1. gas-phase ion-pair formation e⁻ + BMe2(OAc) → BMe(OAc)⁺ + CH3⁻ + e⁻: B2GP-PLYP-D3(BJ)//ωB97X-D3(BJ) (remark: not checked against measurements) thermochemical reaction threshold ΔE(0 K) 9.96 eV